## Mo$_{3}$S$_{4}$SeTe (Cm)
rVV10 results
softest optical mode frequency at q = 0 (negative if unstable): 91.70 1/cm

## AgScSeTe (R$\bar{3}$m)
MN12-L results
computed band-gap energy: 1.2 eV